crystal	space group	system	method	net spin moment [μB/atom]
Cl₄MoOTl	C2, #5	+1% strain applied along the [001] axis	r2SCAN50	0.14